Ga3Ge (Fm-3m)
functional: r2SCAN meta-GGA
number of electrons in occupied 4s states per Ga atom: 1.3
DOS-weighted average of E − EF over occupied Ga 4s states: -5.10 eV
number of electrons in occupied 4p states per Ga atom: 1.7
DOS-weighted average of E − EF over occupied Ga 4p states: -4.70 eV
number of electrons in occupied 4s states per Ge atom: 1.6
DOS-weighted average of E − EF over occupied Ge 4s states: -7.39 eV

Ca6Au5Ga (Immm)
functional: r2SCAN meta-GGA
number of electrons in occupied 5d states per Au atom: 9.8
DOS-weighted average of E − EF over occupied Au 5d states: -4.66 eV
number of electrons in occupied 4s states per Ga atom: 1.7
DOS-weighted average of E − EF over occupied Ga 4s states: -5.78 eV
number of electrons in occupied 4p states per Ga atom: 3.2
DOS-weighted average of E − EF over occupied Ga 4p states: -1.30 eV

KLi2VCl6 (R-3)
functional: r2SCAN+U+rVV10
number of electrons in occupied 3p states per K atom: 6.0
centre of gravity of the occupied K 3p states with respect to the top of the valence band: -12.23 eV
number of electrons in occupied 3d states per V atom: 3.4
centre of gravity of the occupied V 3d states with respect to the top of the valence band: -1.87 eV
number of electrons in occupied 3p states per Cl atom: 5.6
centre of gravity of the occupied Cl 3p states with respect to the top of the valence band: -2.32 eV

K2Na2CeO4 (C2/m)
functional: r2SCAN meta-GGA
number of electrons in occupied 2p states per O atom: 5.0
centre of gravity of the occupied O 2p states with respect to the top of the valence band: -0.88 eV

MgTi3Zn4 (Pmmm)
functional: r2SCAN meta-GGA
number of electrons in occupied 3d states per Ti atom: 3.2
DOS-weighted average of E − EF over occupied Ti 3d states: -1.48 eV
number of electrons in occupied 3d states per Zn atom: 9.9
DOS-weighted average of E − EF over occupied Zn 3d states: -7.48 eV

Li2LaPuO2Se2 (P4mm)
functional: r2SCAN meta-GGA
number of electrons in occupied 5f states per Pu atom: 5.2
centre of gravity of the occupied Pu 5f states with respect to the top of the valence band: -0.70 eV
number of electrons in occupied 2p states per O atom: 4.7
centre of gravity of the occupied O 2p states with respect to the top of the valence band: -4.33 eV
number of electrons in occupied 4p states per Se atom: 5.0
centre of gravity of the occupied Se 4p states with respect to the top of the valence band: -2.96 eV

TaIrB3 (Cmcm)
functional: r2SCAN meta-GGA
number of electrons in occupied 5d states per Ta atom: 3.9
DOS-weighted average of E − EF over occupied Ta 5d states: -4.97 eV
number of electrons in occupied 5d states per Ir atom: 7.7
DOS-weighted average of E − EF over occupied Ir 5d states: -4.43 eV
number of electrons in occupied 2p states per B atom: 2.5
DOS-weighted average of E − EF over occupied B 2p states: -6.76 eV

ordered Sc3Ga1.5Al0.5 (P21/m)
functional: r2SCAN meta-GGA
number of electrons in occupied 3p states per Al atom: 2.6
DOS-weighted average of E − EF over occupied Al 3p states: -2.12 eV

Ba2MgAu4Sn3 (P-4m2)
functional: r2SCAN meta-GGA
number of electrons in occupied 5p states per Sn atom: 3.4
DOS-weighted average of E − EF over occupied Sn 5p states: -2.71 eV

CoFe(PO4)2 (P1)
functional: r2SCAN+U
number of electrons in occupied 3d states per Co atom: 6.8
centre of gravity of the occupied Co 3d states with respect to the top of the valence band: -4.85 eV
number of electrons in occupied 3d states per Fe atom: 5.6
centre of gravity of the occupied Fe 3d states with respect to the top of the valence band: -5.53 eV
number of electrons in occupied 3p states per P atom: 1.0
centre of gravity of the occupied P 3p states with respect to the top of the valence band: -5.15 eV

ScRhIrIn (F-43m)
functional: r2SCAN meta-GGA
number of electrons in occupied 3d states per Sc atom: 1.8
DOS-weighted average of E − EF over occupied Sc 3d states: -2.90 eV
number of electrons in occupied 4d states per Rh atom: 8.4
DOS-weighted average of E − EF over occupied Rh 4d states: -2.76 eV
number of electrons in occupied 5d states per Ir atom: 8.1
DOS-weighted average of E − EF over occupied Ir 5d states: -2.89 eV

Y2TiNbGe2 (P-4m2)
functional: r2SCAN meta-GGA
number of electrons in occupied 4d states per Y atom: 2.0
DOS-weighted average of E − EF over occupied Y 4d states: -1.79 eV
number of electrons in occupied 3d states per Ti atom: 2.8
DOS-weighted average of E − EF over occupied Ti 3d states: -1.20 eV
number of electrons in occupied 4d states per Nb atom: 4.4
DOS-weighted average of E − EF over occupied Nb 4d states: -1.55 eV

Mg2MoIr5B2 (P4/mbm)
functional: r2SCAN meta-GGA
number of electrons in occupied 4d states per Mo atom: 5.1
DOS-weighted average of E − EF over occupied Mo 4d states: -3.48 eV
number of electrons in occupied 5d states per Ir atom: 8.0
DOS-weighted average of E − EF over occupied Ir 5d states: -3.68 eV
number of electrons in occupied 2p states per B atom: 2.7
DOS-weighted average of E − EF over occupied B 2p states: -5.63 eV

Y3AgGeS7 (P63)
functional: r2SCAN meta-GGA
number of electrons in occupied 4d states per Ag atom: 9.7
centre of gravity of the occupied Ag 4d states with respect to the top of the valence band: -3.88 eV
number of electrons in occupied 4d states per Y atom: 1.7
number of electrons in occupied 4s states per Ge atom: 1.2
centre of gravity of the occupied Ge 4s states with respect to the top of the valence band: -10.11 eV
number of electrons in occupied 4p states per Ge atom: 2.2

ThPa2Fe (Cmcm)
functional: r2SCAN meta-GGA
number of electrons in occupied 5f states per Pa atom: 1.6
DOS-weighted average of E − EF over occupied Pa 5f states: -1.12 eV
number of electrons in occupied 3d states per Fe atom: 6.9
DOS-weighted average of E − EF over occupied Fe 3d states: -2.00 eV

Fe2(TeO3)3 (iron(III) tellurite) (Pnma)
functional: r2SCAN+U
number of electrons in occupied 3d states per Fe atom: 5.6
centre of gravity of the occupied Fe 3d states with respect to the top of the valence band: -6.12 eV
number of electrons in occupied 5s states per Te atom: 1.4
centre of gravity of the occupied Te 5s states with respect to the top of the valence band: -8.18 eV
number of electrons in occupied 5p states per Te atom: 1.8
centre of gravity of the occupied Te 5p states with respect to the top of the valence band: -4.49 eV